{"formula": "Ti-Au-Al compound Ti₅Au₂Al", "sg": "I4/mmm, no. 139", "xc": "r2SCAN+SOC", "density of electronic states g(E) within roughly 0.2 eV on either side of the Fermi level [states/eV per atom]": 0.867}
{"formula": "VSe", "sg": "Cmcm", "case": "Nb substituting for V, 1 in 16", "xc": "DFT (r2SCAN)", "remark": "doubtful: the moment doesn't fit the electron count, so bands are partly filled on this k-mesh", "net spin magnetisation per cell [μB]": 1.443, "largest local spin magnetic moment μ_spin [μB]": 2.497}
{"formula": "Fe₁₂Ga₂SiGe", "sg": "I4/mmm, no. 139", "xc": "EV93", "net spin moment [Bohr magnetons per atom]": 1.45}
{"formula": "strontium hafnium cobalt oxide (Sr₄HfCoO₈)", "sg": "Cmmm, no. 65", "xc": "DFT (r2SCAN)", "largest local spin magnetic moment μ_spin [μB]": 0.853}
{"formula": "B2 NpAs", "case": "(110)-oriented surface, 12.1-Å-thick slab", "xc": "DFT (r2SCAN)", "density of electronic states g(E) within roughly 0.2 eV on either side of the Fermi level [states/eV per atom]": 0.932, "spin polarization around the Fermi energy [%]": 81.64, "largest local spin magnetic moment μ_spin [μB]": 3.992}
{"formula": "francium sodium phosphide (FrNa₂P)", "sg": "Pmmn, no. 59", "xc": "HSE12s", "calculated E_g^dir [eV]": 0.656}
{"formula": "scandium zinc silicide (Sc₃Zn₄Si₂)", "sg": "P-62m, no. 189", "case": "(10-10)-oriented surface, 22.2-Å-thick slab", "xc": "hybrid DFT (HSE06)", "electron work function [eV]": 3.38}
{"formula": "BiAsSe", "sg": "Pnma, no. 62", "case": "(110)-oriented surface, 8.7-Å-thick slab", "xc": "mBEEF", "remark": "doubtful: it includes the strain energy of another functional's geometry", "γ_surf [J m⁻²]": 0.14}
{"formula": "BaSr2RhO5", "sg": "Immm", "xc": "r2SCAN+D3(BJ)-ATM", "net spin moment [Bohr magnetons per atom]": 0.11}
{"formula": "Mg-Sc-Zn compound Mg₂ScZn", "sg": "I4/mmm, no. 139", "case": "(100)-oriented surface, 9.0-Å-thick slab", "xc": "DFT (r2SCAN)", "electron work function [eV]": 3.67}
{"formula": "ScAgZrSe4", "sg": "Imma", "case": "neutral Sc vacancy, 28-atom cell, from the pure elements", "xc": "PET-MAD-S 1.6+D3(BJ) (machine-learned potential)", "E_form [eV]": 7.30}
{"formula": "CaOBr", "case": "Te-for-Br substitution in a sheet, 1 out of 8", "xc": "DFT (PBEsol)", "remark": "doubtful: the cell isn't fully relaxed", "electron work function [eV]": 6.18}
{"formula": "hafnium titanium carbide (Hf₂Ti₆C₅)", "sg": "Cm, no. 8", "case": "neutral vacancy on the Ti sublattice (site 3 of 4), 26 atoms per supercell", "xc": "DFT (PBEsol)", "density of electronic states g(E) within roughly 0.4 eV on either side of the Fermi level [states/eV per atom]": 0.591}
{"formula": "calcium scandium copper selenide (CaScCuSe₃)", "sg": "Cmcm, no. 63", "case": "Ni-for-Cu substitution, 1 out of 6", "xc": "DFT (r2SCAN)", "cell length a [Å]": 3.880, "b lattice parameter [Å]": 13.09, "c-axis lattice parameter [Å]": 10.16, "average nearest-neighbor distance at the 4-coordinate dopant site [Å]": 2.391, "ΔV_atom/V_atom [%]": -0.222}
{"formula": "zirconium silver sulfide (Zr₂AgS₄)", "sg": "Fd-3m, no. 227", "case": "N-for-S substitution, 1 out of 32", "xc": "DFT (r2SCAN)", "energy of substitution [eV]": 0.44}
{"formula": "Mg₄Cd₄S₄TeSe₃", "sg": "I4/mmm, no. 139", "xc": "PET-MAD-S 1.6 (machine-learned potential)", "bulk modulus K [GPa]": 69}
{"formula": "Ba2Sr2P2O", "sg": "I4/mmm", "case": "(100) surface, 12.1 Å film", "xc": "DFT (r2SCAN)", "mean distance to the closest neighbouring atom [Å]": 2.766, "geometric slab thickness excluding atomic radii [Å]": 10.10, "minimum nearest-neighbour distance [Å]": 2.438}
{"formula": "Ba-Zn-Ga compound Ba₈ZnGa₂", "sg": "P-1, no. 2", "case": "neutral vacancy on the Ga sublattice, 33 atoms per supercell, pure elements as reference", "xc": "DFT (PBEsol)", "E_form [eV]": 1.29}
{"formula": "Co2AgNi6Cu6", "sg": "Fmm2", "xc": "DFT (r2SCAN)", "crystal density [g/cm^3]": 9.322, "mean distance to the closest neighbouring atom [Å]": 2.444, "cell length a [Å]": 3.525, "b lattice parameter [Å]": 10.75, "c-axis lattice parameter [Å]": 18.04, "mean nearest-neighbour (NN) distance of cobalt for a coordination number of 12 [Å]": 2.553}
{"formula": "4H-Ge", "case": "substitutional Pd (site 2 of 2), 1 out of 32", "xc": "DFT-LDA", "calculated highest occupied to lowest unoccupied eigenvalue gap [eV]": 0.000}
{"formula": "LaRhAsO", "sg": "P4/nmm, no. 129", "case": "(100)-oriented surface, 8.2-Å-thick slab", "xc": "hybrid DFT (HSE06)", "remark": "doubtful: it includes the strain energy of another functional's geometry", "γ_surf [J m⁻²]": 0.91}
{"formula": "KLiZnTe2", "sg": "C2/m", "xc": "DFT (PBEsol)", "minimum nearest-neighbour distance [Å]": 2.646}
{"formula": "copper oxide (CuO)", "sg": "I4/m, no. 87", "case": "(100)-oriented surface, 10.3-Å-thick slab", "xc": "SevenNet-l3i5 (machine-learned potential)", "γ_surf [J m⁻²]": 0.38}
{"formula": "Cu3Au-type PtCu₃", "case": "Cr-for-Cu substitution, 1 out of 24", "xc": "DFT (r2SCAN)", "density of electronic states g(E) within roughly 0.4 eV on either side of the Fermi level [states/eV per atom]": 0.428, "spin polarization around the Fermi energy [%]": 14.35, "net spin magnetisation per cell [μB]": 3.593, "largest local spin magnetic moment μ_spin [μB]": 3.283}